Calculated properties

ordered In0.5Al0.5Sb0.25As0.75 (P-4m2, No. 115) (uniaxial strain ∥ [001]: -0.75%) was studied in DFT (PBEsol), where its lowest optical phonon at the zone centre (negative if imaginary) equals 34.46 cm⁻¹.

AlPd2Mg (Fm-3m, No. 225) was studied in optB88-vdW, where its density of states within about 0.2 eV of the Fermi level equals 0.376 states/eV per atom and its mean Fermi velocity equals 9.326 10⁵ m/s.